Within r2SCAN+rVV10 shifted to the HSE06 gap, Fr2Mn3S4 [Ibam] is found to have an onset of direct absorption at 1 per μm of 3.60 eV, a calculated onset above band gap of 0.14 eV, an onset of direct absorption at 10 per μm of 4.04 eV, a direct absorption at 589 nm of 0.00 per μm and an efficiency of an ideal solar cell 0.5 μm thick by direct absorption of 1.0 %.